DFT results

[r²SCAN] YBi2TaO8 (space group Cmmm, No. 65): Ta–O nearest-neighbor distance = 1.99 Å, Bi–O nearest-neighbor distance = 2.18 Å, Y–O nearest-neighbor distance = 2.23 Å
[r²SCAN] Zr3FeGa3Ge2 (space group P-62m): Fe–Ga nearest-neighbor distance = 2.52 Å, Zr–Fe nearest-neighbor distance = 2.61 Å, Ga–Ge nearest-neighbor distance = 2.62 Å